CH₃CH(CH₃)CH₃ on the mixed aluminum/rhodium-terminated RhAl (110) surface | optB88-vdW//rev-vdW-DF2 (remark: the same calculation in rev-vdW-DF2 missed its lab check on binding energies) | Gibbs adsorption energy within the harmonic approximation at 200 °C and 10 Pa 0.55 eV | Gibbs adsorption energy within the harmonic approximation at 300 °C and 10 Pa 0.77 eV | Gibbs adsorption energy within the harmonic approximation at 400 °C and 10 Pa 1.00 eV
one W dopant at a first-layer Cu lattice site of the Cu(110) slab | rev-vdW-DF2 (remark: magnetic, but relaxed without spin) | height of the tungsten atom over the uppermost atoms of the pristine surface 0.04 Å | deviation of the tungsten atom from the regular lattice position 0.04 Å | r(W–nearest Cu) 2.50 Å | Bader net atomic charge Q(W) 0.38 e | max. host atom displacement 0.05 Å
a-InGaZnO₄ (low density, 5.24 g/cc), O atom (neighbours Ga at 1.82 Å (which has 4 O), In at 2.16 Å (5 O), In at 2.19 Å (6 O); 3.47 Å from the defect) at an O vacancy holding one H (charge +1; as H on metal; the missing O was bonded to 1 In, 1 Ga and 1 Zn; nearest metals In at 2.1 Å, Zn at 2.4 Å, Ga at 3.3 Å, In at 3.5 Å and Zn at 3.7 Å) | LAK on r2SCAN geometries (remark: such values missed their lab check; a learned potential made the glass; includes a lasting rearrangement of the glass; the sign means little, as η is near 1) | ¹⁷O QCC (C_Q) -4.05 MHz | quadrupole asymmetry parameter η 0.92
aqueous [SnCl3(H2O)3]⁺, distorted octahedral, singlet | ωB97M-V/SMD//B3LYP-D4 with no outer waters | IAO partial charge of Sn 1.58 e | ⟨q_IAO⟩ of the Cl ligands -0.42 e | average IAO charge per water ligand 0.23 e | max q_IAO(H) 0.459 e